Calculations on the reaction Hacac* → acac* + H* on Mo(321) (Hacac: acetylacetone (enol), acac: acetylacetonate) with optB88-vdW//rev-vdW-DF2 (remark: the same calculation in rev-vdW-DF2 missed its lab check) yield an activation barrier from the adsorbed reactant of 0.55 eV and an energy of the transition state relative to the gas-phase reactant of -2.37 eV.

Calculations on an H atom (of a hydroxyl; nearest O at 0.980 and 1.81 Å; its O has Ga at 1.87 Å (which has 4 O), Zn at 2.09 Å (5 O), Ga at 2.29 Å (5 O)) at interstitial H (charge -1; as a hydroxyl; nearest metals Ga at 2.3 Å, Ga at 2.3 Å, Zn at 2.4 Å, Zn at 2.5 Å and In at 3.2 Å) in amorphous InGaZnO4 quenched at 270 K/ps with LAK on r2SCAN geometries (remark: such values missed their lab check, which had only other elements; a learned potential made the glass; metals trap two of the electrons, and in HSE06 such forms are almost never as stable as charge +1; includes a lasting rearrangement of the glass) yield a quadrupole coupling C_Q of ²H of 0.243 MHz and a field-gradient asymmetry η of 0.07.

With RPBE ΔSCF on r2SCAN+rVV10 geometries, we obtain for an F atom (bonded to S, and to Ru of the surface; one of 2 alike) of intact adsorbed SF4 on clean (0001) surface of ruthenium (surface coverage 0.99 nm⁻²) (remark: its lab check passed, but had no case like this; at best metastable, as a reacted form is lower) a core-level F 1s binding energy (from the Fermi level, calibrated to one measured line) of 683.77 eV.

Calculations on a N–H defect pair (N_O–H_i) in monoclinic HfO2 (P21/c, No. 14) (charge -1, spin 1/2, on the O site with 3 Hf at a mean 2.08 Å, about C1 symmetry, nucleus: Hf with 7 O at 2.05 to 2.26 Å, 5.71 Å from the atom with the most spin) with HSE06 (remark: hardly checked against measurements for such a metal; this charge is never the stable one; the orbital term is left out, and may be large; the isotropic part lacks core polarization) yield a principal ¹⁷⁷Hf hyperfine value (smallest in size) of 16.2 MHz, a principal ¹⁷⁷Hf hyperfine value (middle in size) of 17.2 MHz and a principal ¹⁷⁷Hf hyperfine value (largest in size) of 17.7 MHz.

With r²SCAN, we obtain for a N–Na defect pair (N_O–Na_Mg) in MgO (Fm-3m, No. 225) (charge +3, C1 symmetry, local vibrational mode: the 3rd highest of 3, mainly a stretch of Mg-N) (remark: its lab check passed, but had no case like this; may lie within the host's longitudinal optical band) an isotope shift of the harmonic wavenumber (¹⁵N in place of ¹⁴N at the defect's N) of -4.3 cm-1.

Calculations on an O atom (bonded to 3 In and 1 Ga; 3.25 Å from the defect) at an O vacancy holding one H (charge +1; as H on metal; the missing O was bonded to 4 In; nearest metals In at 2.1 Å, In at 2.2 Å, In at 2.3 Å, In at 3.0 Å and Ga at 3.3 Å) in amorphous In-Ga oxide (In:Ga = 3:1) with r²SCAN (remark: such values missed their lab check; a learned potential made the glass) yield a quadrupole coupling C_Q of ¹⁷O of 1.97 MHz and a field-gradient asymmetry η of 0.50.

With r2SCAN+rVV10, we obtain for monolayer GeS in the SnS structure (uniaxial strain ε = +2% (zigzag), other in-plane axis fixed, optimized from a polar initial guess) (remark: not checked against measurements) a lattice constant along the armchair axis of 4.596 Å, a lattice constant along the zigzag axis of 3.606 Å, a thickness between its outer atomic planes of 2.59 Å, a polar displacement of the metals along the armchair axis of 0.697 Å, an in-plane 2D polarization of 528 pC/m and an effective charge of a metal atom over its polar displacement of 3.9 e.

With LDA, we obtain for Pca21-phase HfO2 doped with 12.5% Al and 6.25% Ce (cation-site basis) and containing 3.12% compensating O vacancies (O-site basis) (zero external stress, one special quasi-random Hf26Al4Ce2O62 cell, domain-wall-free switching with interchange of the spacer and polar layers) (remark: the same calculation in r2SCAN+rVV10 missed its lab check; real films switch at far lower fields) an intrinsic coercive field from the path's steepest slope (forward) of 9.0 MV/cm and an intrinsic coercive field from the path's steepest slope (backward) of 4.3 MV/cm.

With r2SCAN on HSE06 geometries, we obtain for As on Si's site next to interstitial H in α-quartz SiO2 (P3221) (charge -1, spin 1/2, about C1 symmetry, nucleus: As with 3 O at 1.87 to 1.98 Å, part of the defect and with the most spin) (remark: this charge is never the stable one; the isotropic part lacks core polarization; in a test radical the isotropic part was over 25% off the all-electron value) an isotropic ⁷⁵As hyperfine coupling a of 186 MHz and an axial ⁷⁵As hyperfine coupling b (A∥ = a + 2b) of 288 MHz.

With optB88-vdW//rev-vdW-DF2, we obtain for NH3* dissociation to NH2* + H* on F/Ir(111) with 13.6 F atoms/nm² (1.03 nm² surface supercell) (remark: the same calculation in rev-vdW-DF2 missed its lab check on clean surfaces' barriers) an activation barrier from the adsorbed reactant of 2.28 eV, a reverse activation barrier from the separately adsorbed products of 0.84 eV and an energy of the transition state less that on the clean surface, both relative to the gas of -0.85 eV.

With rev-vdW-DF2//r2SCAN+rVV10, we obtain for the reaction O-H* + SiMe3(NMe2) → O-SiMe3* + HNMe2 (first ligand exchange) on hydroxylated wurtzite ZnO(10-10), with 3.0 terminal OH, 3.0 bridging OH and 3.0 H2O per nm² (surface cell area 1.34 nm²) (remark: not checked against measurements) an adsorption energy before reaction (negative if bound) of -0.67 eV, a reaction energy (from the separated reactants to the separated products) of -0.42 eV, a reaction energy (from the separated reactants to the separated products, at the best site found) of -0.77 eV, a reaction energy (from the separated reactants to the adsorbed products, before desorption) of -0.70 eV and a desorption energy of the gaseous product of 0.28 eV.

Calculations on the clean W-terminated WC(0001) surface with an adsorbed Au_2 cluster (minimum-energy configuration found, non-reacted with the surface) with RPBE (remark: the same calculation in r2SCAN+rVV10 missed its lab check) yield a binding energy per atom against isolated adatoms (positive if bound) of -0.06 eV, an energy to detach one atom as an isolated adatom of -0.12 eV, an energy per atom relative to the bulk metal of -0.52 eV and a binding energy per atom against free atoms (positive if bound) of 2.98 eV.

With binary-encounter-Bethe (BEB) theory on Hartree-Fock orbitals with an ωB97M-V threshold, we obtain for gaseous TaCl5(thf) (name: pentachloro(tetrahydrofuran)tantalum) (remark: not checked against measurements; its ionization threshold is unsure; Hartree-Fock's electronic state may differ from DFT's) a total electron-impact ionization cross section at 12 eV of 0.205 Å², a total electron-impact ionization cross section at 15 eV of 2.66 Å², a total electron-impact ionization cross section at 20 eV of 9.33 Å², a total electron-impact ionization cross section at 30 eV of 18.9 Å², a total electron-impact ionization cross section at 50 eV of 27.2 Å² and a total electron-impact ionization cross section at 70 eV of 29.1 Å².

Calculations on gaseous Rh(hfac)(C2H4)2⁺ (doublet, cation of: bis(ethylene)(hexafluoroacetylacetonato)rhodium) with ωB97X-D3(BJ) yield a Hirshfeld charge on the Rh atom of 0.62 e, a Hirshfeld charge on the hexafluoroacetylacetonato ligand of -0.08 e, a Hirshfeld charge on each ethylene ligand of 0.23 e, a Hirshfeld spin population on the Rh atom of 0.96, a Hirshfeld spin population on the hexafluoroacetylacetonato ligand of 0.03 and a Hirshfeld spin population on each ethylene ligand of 0.00.

With HSE06, we obtain for a N substitutional on O (N_O) in monoclinic O2Zr (P21/c, No. 14) (Wyckoff 4e, neighbour shell 3 × Zr + 1 × O, d_avg = 2.21 Å) (remark: a charge may not be stable; not checked against measurements) a zero phonon line (electron capture at charge 0) of 3.21 eV, a relaxation energy (electron capture at charge 0) of 1.29 eV, a mean phonon energy (electron capture at charge 0) of 54 meV, a lower bound on the Huang Rhys factor (electron capture at charge 0) of 23.7, a classical barrier to nonradiative capture (electron capture at charge 0) of 0.72 eV and an emission peak if radiative (electron capture at charge 0) of 1.92 eV.

Calculations on the gas-phase ion-pair formation e⁻ + Mo(tBu)Cl5 → Mo(tBu)Cl4⁺ (as loosely held pieces) + Cl⁻ + e⁻ with PBE0-D3(BJ)//ωB97X-D3(BJ) (remark: not checked against measurements; the neutral has a lower form) yield a thermochemical threshold energy at 0 K of 4.79 eV.

With DD-PBE0, we obtain for F on O's site in amorphous In-Ga-Zn oxide (In:Ga:Zn = 1:2:1) (at an O site originally bonded to Ga at 1.83 Å, In at 2.06 Å, Zn at 2.19 Å, Fermi level at the conduction band minimum, against ½F2 and ½O2) (remark: a learned potential made the glass; not checked against measurements; one site in one model; may include the glass's own relaxation; includes a lasting rearrangement of the glass) a formation energy (charge -1) of -0.30 eV.

Calculations on the gas-phase abstraction Co(tmeda)Cl2 + CH3 → Co(CH3N(CH3)CH2CHN(CH3)CH3)Cl2 + CH4 (tmeda: tetramethylethylenediamine) with ωB97M-V//ωB97X-D3(BJ) (remark: this method missed its lab check on transition metals' reaction enthalpies; spin-contaminated) yield a reaction enthalpy at 298 K of -42.6 kJ/mol, a Gibbs energy of reaction at 100 °C and 1 bar of -45.7 kJ/mol, a Gibbs energy of reaction at 200 °C and 1 bar of -46.0 kJ/mol, a Gibbs energy of reaction at 300 °C and 1 bar of -46.1 kJ/mol and a Gibbs energy of reaction at 400 °C and 1 bar of -46.1 kJ/mol.

Calculations on SiH2Cl2 adsorbed on Si-terminated IrSi(011) (axes b < a < c) with rev-vdW-DF2 (remark: this method missed its lab check; some starts fell apart, so it may be short-lived) yield an adsorption energy (negative if bound) of -0.44 eV and a formation energy (against HCl(g), SiH4(g) and H2(g)) of -2.03 eV.

With HSE06, we obtain for As on Si's site in β-Si3N4 (P63/m) (charge 0, spin 1/2, about Cs symmetry, nucleus: Si with 4 N at 1.73 Å, 3.13 Å from the atom with the most spin) (remark: this charge is never the stable one) a net spin on the atom (in its Voronoi cell) of 0.008 electrons, a net s spin on the atom (in its PAW sphere) of 0.002 electrons, a net p spin on the atom (in its PAW sphere) of 0.003 electrons and a net d spin on the atom (in its PAW sphere) of 0.002 electrons.

Calculations on Mn on Hf's site in HfZrO4 (Pc) (net spin 3 μB at charge 0 and 4 μB at charge -1) with DD-r2SCAN (remark: such barriers missed their lab check, and real ones can be far lower) yield a Marcus capture barrier (electron capture at charge 0) of 1.32 eV.

Calculations on the reaction Al(C2H5)(Cp)* → Al(C2H5)* + (Cp)* on Al-terminated θ-CuAl2(001) with harmonic transition-state theory on optB88-vdW//rev-vdW-DF2 (remark: the same calculation in rev-vdW-DF2 missed its lab check on barriers; a bond is so stretched that an adsorbate may be little more than its pieces; the saddle has no imaginary mode on a rigid slab) yield a log10 of the forward rate constant in s⁻¹ (200 °C) of 12.2, a log10 of the forward rate constant in s⁻¹ (300 °C) of 12.2 and a log10 of the forward rate constant in s⁻¹ (400 °C) of 12.2.

Calculations on a Zn atom (bonded to 4 O; 3.49 Å from the defect) at an O vacancy holding one H (charge -1; as H on metal; the missing O was bonded to 1 In and 3 Zn; nearest metals Ga at 1.5 Å, In at 1.8 Å, Zn at 2.5 Å, Zn at 2.6 Å and Zn at 3.3 Å) in amorphous In-Ga-Zn oxide (In:Ga:Zn = 1:1:4) with r²SCAN (remark: not checked against measurements; a learned potential made the glass; metals trap two of the electrons, and in HSE06 such forms are almost never as stable as charge +1; without the cell's charged background, about 0.2 eV higher per unit of positive charge; with the core hole its sign may differ) yield an initial-state Zn 1s binding-energy shift (relative to its element's mean in the defect-free film) of 0.15 eV and an initial-state Zn 1s binding-energy shift (relative to the same atom without the defect) of 0.00 eV.

With ωB97M-V//ωB97X-D3(BJ), we obtain for electron ionization of gaseous GeH(GeH3) with neutral loss of GeH to leave GeH3⁺ and 2 free electrons (remark: not checked against measurements) a thermochemical threshold energy at 0 K of 10.17 eV.

Calculations on silver at a Σ5 coincidence-site-lattice symmetric tilt boundary in fcc Cu, (210) plane and [001] tilt axis (sitting substitutionally on Cu positions, solute excess counted as 3.5 solute atoms per nm²) with r2SCAN + Landauer transport (remark: this method missed its lab check on pure metals' clean boundaries) yield a specific resistance added to the clean boundary's of 0.049 fΩ m², a specific resistance of 0.191 fΩ m², a mean electron reflection probability of 18.1 % and a Landauer conductance per area of 0.9478 ×10¹⁵ S/m².

With PBEsol on r2SCAN+rVV10 geometries, we obtain for rutile-structured TiO2 with Ti-site Ge substitution (7 in 8 f.u.) (one quasi-random cell, stress-free, space group Immm, the ideal rutile cell's axes a ≤ b) (remark: not checked against measurements) a mean Born effective charge of Ge along a of 4.22 e, a mean Born effective charge of Ge along b of 4.22 e, a mean Born effective charge of Ge along c of 4.56 e, a mean Born effective charge of Ti along a of 5.39 e, a mean Born effective charge of Ti along b of 5.39 e and a mean Born effective charge of Ti along c of 6.28 e.

With PBEsol ΔSCF on r2SCAN+rVV10 geometries, we obtain for a C atom (bonded to 3 H and N; one of 4 alike) of intact adsorbed SiMe2(NMe2)2 on amorphous Al2O3 with 7.2 OH groups/nm² (surface coverage 0.90 nm⁻²) (remark: its lab check passed, but had no case like this; one small patch, and a learned potential made the glass; the surface is metastable, as it has a lower form) a core-level C 1s binding energy (from the vacuum level of the adsorbate-free surface, calibrated to one measured line) of 291.13 eV.

Calculations on wurtzite GaN with Mg on 8.33% of the cation sites and O on 8.33% of the anion sites (stress-free, one quasi-random Ga44Mg4N44O4 cell, single domain) with LDA (remark: not checked against measurements) yield an elastic constant C11 of 341 GPa, an elastic constant C12 of 135 GPa, an elastic constant C13 of 101 GPa, an elastic constant C33 of 371 GPa and an elastic constant C44 of 88 GPa.

Calculations on the gas-phase reaction Ge(acac)2 + H2O → Ge(OH)(acac) + Hacac (acac: acetylacetonato) with ωB97M-V//PBE0-D3(BJ) (remark: not checked against measurements) yield a reaction enthalpy at 298 K of 7.5 kJ/mol, a Gibbs energy of reaction at 298 K and 1 bar of -6 kJ/mol, a Gibbs energy of reaction at 500 K and 1 bar of -17 kJ/mol and a Gibbs energy of reaction at 700 K and 1 bar of -27 kJ/mol.

Calculations on RuF5(a) + Al(a) → RuF4(a) + AlF(a) on RuAl(100) (Al-terminated) with r2SCAN+rVV10//rev-vdW-DF2 (remark: this method puts whole depositions too far uphill) yield a reaction energy (each species adsorbed separately) of -1.92 eV.

With PBEsol, we obtain for a single iridium adatom at the B-type step edge, with its triangular microfacet, on rhodium (111) (remark: the same calculation in r2SCAN+rVV10 missed its lab check on metal adatoms; the adatom is metastable, as it's lower once it enters or rearranges the surface) an adsorption energy at the step's foot, from the free atom (negative if bound) of -7.172 eV.

With PBEsol, we obtain for Hf0.5Zr0.5O2 in the polar orthorhombic Pca2_1 phase (Hf16Zr16O64 SQS (one configuration), (111) film, in-plane strain +2% biaxial, single domain, long axis labelled 1, polarization axis labelled 3 with its sense taken from the fluorite parent) (remark: not checked against measurements) a piezoelectric constant d33,f of a clamped film (along its normal) of -1.10 pm/V.